First-principles data

compound; symmetry; system; theory; result
TiTaO4; -; thin film exposing the (010) face, thickness t ≈ 11 Å (ordered-cell indices); DFT (PBEsol); "unit cell dimension a 4.670 angstrom; lattice parameter b 5.023 angstrom; average nearest-neighbour interatomic distance 1.913 angstrom; distance between the outermost atomic planes 9.961 angstrom"
ζ-Cu10Sn3; No. 176; Pb_Sn center, 1/6 substitution; r2SCAN meta-GGA; "unit cell dimension a 7.291 angstrom; cell parameter along the c axis 7.902 angstrom; average of the 13 shortest interatomic distances from the doping site 2.827 angstrom; relative variation of the volume per atom 1.124 %"
Cd5ZnTe6; No. 23; Sb_Te center (next to 3 Cd and 1 Zn), 1/12 substitution; DFT (PBEsol); "unit cell dimension a 4.557 angstrom; lattice parameter b 7.717 angstrom; cell parameter along the c axis 20.03 angstrom; average of the 4 shortest interatomic distances from the doping site 2.724 angstrom; relative variation of the volume per atom -0.314 %"
Rb2GeCl4Br2; I4/mmm; Se substituting for Cl, 1 in 16; r2SCAN meta-GGA; "unit cell dimension a 7.278 angstrom; cell parameter along the c axis 10.07 angstrom; mean distance between the dopant and the closest atom 2.399 angstrom; relative variation of the volume per atom 0.749 %"